Simulation summary

| Compound | Space group | Theory | Result |
|---|---|---|---|
| RhPt2Cu | P4/mmm | DFT (r2SCAN) | states at Fermi level with spin-orbit coupling 0.85 per eV per atom; cohesive energy with spin-orbit coupling 4.94 eV/atom |
| Cr2Se3 | P-31c | DFT (r2SCAN) | mean Bader basin volume (Cr) 10.7 Å³; mean Bader basin volume (Se) 27.0 Å³ |